Computed values

Q: What does r2SCAN meta-GGA give for Zn$_2$GeSiN$_4$ (I$\bar{4}$) (at T = 600 K)?
A: The median heat-carrier MFP is 150 nm, the v$_{median}$ of heat-carrying phonons is 4.5 km/s and the thermal-conductivity-weighted median phonon lifetime is 33 ps.